First-principles data

Formula, Space group, Case, Theory, ΔE_sub [eV]
tetragonal MgIn2S4, I41/amd, "Si_In defect, 1 in 8", PET-OMat-S+D3(BJ) (machine-learned potential), 1.14